First-principles data

When ordered FeRh2In0.5Ga0.5 in P4/mmm is calculated with r²SCAN (remark: metallic, and in good metals electrons carry most of the heat), the B/G is 2.34, the longitudinal sound velocity is 5.54 km s⁻¹, the vt is 2.89 km s⁻¹, the mean sound velocity vm is 3.23 km s⁻¹, the θD is 398 K and the minimum lattice thermal conductivity κ_min is 1.1 W m-1 K-1.
We ran r²SCAN on La2YAg3 in P4/mmm (remark: metallic, and in good metals electrons carry most of the heat) and found that its B/G is 3.00, its longitudinal sound velocity is 3.45 km s⁻¹, its vt is 1.66 km s⁻¹, its mean sound velocity vm is 1.86 km s⁻¹, its θD is 186 K and its minimum lattice thermal conductivity κ_min is 0.42 W m-1 K-1.
We ran r2SCAN+U on ordered Ba0.75Sr0.25CoO3 in Pm and found that its splitting between the top valence band and the next same-spin band is 0.04 eV.
We ran r²SCAN on TmCuSn in P6_3/mmc and found that its Fermi-level density of states is 0.29 per eV per atom.
We ran r2SCAN with spin–orbit coupling on Bi2CdS4 in C2/m and found that its spin-splitting energy ΔE (VB) is 0.00 meV, its valence-band spin-splitting strength αv is 0.00 eV Å, its SOC-induced conduction-band spin splitting is 0.00 meV and its SOC-induced spin-splitting parameter α (conduction band) is 0.00 eV Å.
When Zr3NiGe3 in C2/m is calculated with r²SCAN (remark: metallic, and in good metals electrons carry most of the heat), the B/G is 1.77, the longitudinal sound velocity is 5.82 km s⁻¹, the vt is 3.31 km s⁻¹, the mean sound velocity vm is 3.68 km s⁻¹, the θD is 422 K and the minimum lattice thermal conductivity κ_min is 1.0 W m-1 K-1.
When C18H42N4O4 in P-1 is calculated with r2SCAN+rVV10, the modulus of rigidity is 7.4 GPa, the Young's modulus is 19.5 GPa, the Poisson's coefficient ν is 0.32, the ρ is 1.24 g/cm^3, the B is 13.5 GPa and the universal elastic anisotropy index is 6.7.
When Cs3SrPu2Br9 in P-3m1 is calculated with r2SCAN+U, the shortest Pu–Br bond length is 2.97 Å, the shortest Sr–Br bond length is 2.98 Å and the shortest Cs–Br bond length is 4.16 Å.